{"formula": "ordered Sn₀.₇₅Si₀.₂₅O₂", "sg": "R3̄", "xc": "rigid-ion Morse (force field)", "lowest zone-centre optic mode frequency (negative when imaginary) [1/cm]": 110.1}
{"formula": "InGa₅Sc₂N₈", "sg": "P4̄2m", "xc": "MACE-MPA-0 (machine-learned potential)", "lowest zone-centre optic mode frequency (negative when imaginary) [1/cm]": 97.63}